Computed values

slab model of the monoclinic HfO$_{2}$ (-111) surface (P21/c, free-standing, 6 cation layers), bare, doped with 1 Al for Hf and 1 F for O per 44 Å² cell, dopants in the outermost cation layer
functional: one-shot HSE06 on r2SCAN+rVV10 orbitals and geometries
remark: not checked against measurements
solution energy (taking up corundum and HF and giving off monoclinic HfO2 and H2O): -0.541 eV per Al

unsupported 6-cation-layer (100) slab cleaved from ferroelectric o-ZrO$_{2}$ (Pca21), polar c axis, 1×2 surface cell (51 Å²), unpassivated, 2 Al_Zr + 1 V_O per cell, Al in the surface cation layer
functional: r2SCAN+rVV10
remark: not checked against measurements
Al solution energy referenced to α-Al2O3 and m-ZrO$_{2}$: 0.110 eV per Al
doping-induced shift of the dopant-side vacuum level relative to the far-side vacuum level: 0.52 eV